vdW-DF run on Ni3Cu3Sn2 (Pmm2) (remark: doubtful: it includes the strain energy of another functional's geometry) finished: ΔH_f = 0.08 eV per atom
PBEsol run on NaVO2S (P4/mmm), using the NaTaO2S cell parameters finished: lowest zone-centre optic mode frequency (negative when imaginary) = -580.6 cm⁻¹
LDA run on WMo5 (P4/mmm) finished: calculated bandgap = 0.00 eV
HSE06 run on Cs2SnI6 (Fm-3m), -2% uniaxial strain along [001] finished: calculated E_g^dir = 0.942 eV
PBEsol run on MoCrC2Se2 (P2/m) finished: average volume per atom = 14.2 Å³ per atom
PBE run on MgAg6Cl8 (Fm-3m), +1.6% biaxial strain in the (110) plane finished: calculated bandgap = 1.08 eV
LDA run on MnNiP (P-62m), ε_biax = -1.2% in the (0001) plane finished: perpendicular strain ε_⊥ along the (0001) normal = 1.265 %
r2SCAN run on CsRbIn2Cl6 (F-43m) finished: calculated E_g^dir = 2.303 eV